Simulation summary

| compound | system | functional | mean bond length from Hf to the ligand's O on N [Å] | mean hafnium–amine nitrogen bond length [Å] | mean Hf–O(hydroxo) distance [Å] | d_avg(Hf–OH₂) [Å] | hydrogen-bond number NHB (donor: solute, acceptor: outer waters) | number of H-bonds accepted by the solute from the outer waters |
|---|---|---|---|---|---|---|---|---|
| neutral complex [Hf(NH2O)(OH)3(H2O)2] in water | pentagonal bipyramidal, singlet, ligand bound by 1 O on N and 1 amine N; ligand, in any protonation state: hydroxylamine | B3LYP-D4/C-PCM with 12 explicit outer waters | 2.109 | 2.261 | 2.095 | 2.268 | 6 | 7 |